Simulation summary

V3NbSb4O20 (P2)
functional: r²SCAN+rVV10
mean atomic volume: 12 Å3/atom

SrV2O5 (Pmmn)
functional: DFT (r2SCAN)
shear modulus: 46 GPa
Young's modulus E: 113 GPa

chlorotrifluoromethane (CClF3) (Cmc21)
functional: r²SCAN+rVV10
total magnetic moment per atom: 0.0 μB per atom

A15 niobium, ISPIN = 1
functional: DFT (r2SCAN)
density ρ: 8.34 g cm⁻³
cohesive energy of the solid: 6.33 eV/atom
electronic density of states at the Fermi level N(EF): 1.29 per eV per atom
lab value: Nb (Im-3m): cohesive energy 733 kJ/mol (sublimation enthalpy at 298 K); Nb (bc cubic, Im-3m): density 8.57 g/cm³ (293 K)

Nb2AlB6 (P6/mmm)
functional: DFT (r2SCAN)
density ρ: 5.68 g cm⁻³
E_compound − E_competing phases: 43 meV/atom
cohesive energy of the solid: 6.47 eV/atom
electronic density of states at the Fermi level N(EF): 0.28 per eV per atom

Ga3AlN4 (Cm)
functional: DFT (r2SCAN)
ion-clamped dielectric constant (r²SCAN): 5.07

VPtO4 (I41md)
functional: DFT (r2SCAN)
mean atomic volume: 10 Å3/atom

hexagonal GST-147 (P-3m1)
functional: r²SCAN+D4
bulk modulus: 31 GPa

Pd3Au13 (Amm2), (111) surface
functional: DFT (r2SCAN)
Ead of H using r²SCAN: -0.40 eV
E_ads of OOH (r2SCAN): 4.06 eV
difference in adsorption energy (H minus OOH) at the r2SCAN level: -4.46 eV

Cu4MgNd(211) slab (F-43m)
functional: DFT (r2SCAN)
surface formation energy: 1.4 J/m^2

BiGdCaBaO6 (P-1)
functional: DFT (r2SCAN)
bulk modulus: 126 GPa

AlGa3O6 (P-1), Cu_i
functional: a hydrogen-like model (on r²SCAN's band mass)
remark: a hydrogen-like estimate
donor level below the CBM: 0.04 eV

ZnCdSe2 (P-4m2)
functional: r²SCAN+rVV10, without spin-orbit coupling, over all directions
me*: 0.12 m_e

Gd2AgIn3 (Pmm2), (101) surface
functional: DFT (r2SCAN)
surface formation energy: 1.0 J/m^2

RuGa35N36 (Cm)
functional: DFT (r2SCAN)
density ρ: 6.15 g cm⁻³
E_compound − E_competing phases: 48 meV/atom
cohesive energy of the solid: 4.45 eV/atom

CdHg2Te2S (Cmc21), N_i
functional: r²SCAN+rVV10
remark: may include the filling of a band
single-atom nitrogen binding energy in the host: -3.04 eV